First-principles data

According to LAK on r2SCAN geometries, a Ga atom (bonded to 4 O; 3.87 Å from the defect) at an O vacancy holding two H (charge 0; as two H on metals; the missing O was bonded to 2 In and 2 Zn; nearest metals In at 1.9 Å, In at 2.2 Å, Zn at 2.3 Å, Zn at 2.3 Å and Ga at 3.4 Å) in InGaZnO₄ (amorphous, low density, 5.24 g/cm³) (remark: such values missed their lab check; a learned potential made the glass) has a ⁷¹Ga quadrupole coupling C_Q (eQV_zz/h) of 18.5 MHz.